## Sb4 Se1 Te5 (Imm2)
r2SCAN meta-GGA results
remark: doubtful: the cells may differ in a second way, such as a distortion that only some of them made, so their differences needn't come from the stated change
mean density of states in a window of roughly ±0.4 eV centred on E_F: 0.562 states/eV per atom

## Co6PtNi2Al3 (C2/m), neutral Co vacancy (next to 4 Al, 4 Co, 3 Ni and 1 Pt), 24-atom cell
HSE06 hybrid DFT results
remark: doubtful: the cells may be in different spin or electronic states, so their differences needn't come from the stated change
mean density of states in a window of roughly ±0.4 eV centred on E_F: 0.294 states/eV per atom
degree of spin polarisation around E_F: -11.93 %
total spin magnetic moment of the cell: 20.76 μB
largest local spin magnetic moment μ_spin: 1.767 μB

## Nb4N5 (I4/m)
LAK results
mean density of states in a window of roughly ±0.4 eV centred on E_F: 0.218 states/eV per atom

## Cu1 Ga3 Ti3 (C2/m)
r2SCAN meta-GGA results
mean density of states in a window of roughly ±0.4 eV centred on E_F: 0.662 states/eV per atom

## Al3 Cu1 Ni1 (P3m1)
optB88-vdW results
mean density of states in a window of roughly ±0.4 eV centred on E_F: 0.204 states/eV per atom

## Zr3AlC2 MAX phase (P63/mmc)
HISS results
mean density of states in a window of roughly ±0.4 eV centred on E_F: 0.207 states/eV per atom

## Nb3 Se4 (P63/m)
r2SCAN+SOC results
mean density of states in a window of roughly ±0.4 eV centred on E_F: 0.406 states/eV per atom

## Au8 Cr1 (I4/mmm), Pt_{Au} (next to 10 Au and 2 Cr), on 1 of 24 sublattice sites
r2SCAN+rVV10 results
mean density of states in a window of roughly ±0.4 eV centred on E_F: 0.340 states/eV per atom
degree of spin polarisation around E_F: 13.49 %
largest local spin magnetic moment μ_spin: 3.982 μB